YZn3 [#62] / PBE / net magnetization: 0.00 Bohr magnetons per atom
CsYbBr3 [#221] / r²SCAN+rVV10 / net magnetization: 0.00 Bohr magnetons per atom
cubic Rb2TiF6 / r2SCAN / net magnetization: 0.00 Bohr magnetons per atom
YIrB [#131] / PBE / net magnetization: 0.00 Bohr magnetons per atom
FeClF2 [#20] / r²SCAN+U / net magnetization: 0.00 Bohr magnetons per atom
Mn2Fe2Se5 [#5] / r2SCAN / net magnetization: 0.00 Bohr magnetons per atom
Hg2SnS4 [#82] / r²SCAN+rVV10 / net magnetization: 0.00 Bohr magnetons per atom
Li2YbO2 [#164] / r2SCAN / net magnetization: 0.00 Bohr magnetons per atom
KLi(OCN)2 [#12] / r2SCAN / net magnetization: 0.00 Bohr magnetons per atom
MgPH2Cl [#25] / r2SCAN / net magnetization: 0.00 Bohr magnetons per atom
KYbCl3 [#62] / PBE / net magnetization: 0.00 Bohr magnetons per atom
MnFe4Se4 [#215] / r2SCAN / net magnetization: 1.00 Bohr magnetons per atom
BaWSiN4 [#82] / HSE06 / net magnetization: 0.00 Bohr magnetons per atom
KBi2FeO6 [R3] / r2SCAN / net magnetization: 0.00 Bohr magnetons per atom
AgCo3CrSe5 [R3m] / r2SCAN / net magnetization: 0.00 Bohr magnetons per atom
Ni6Ge2P [#189] / r2SCAN / net magnetization: 0.00 Bohr magnetons per atom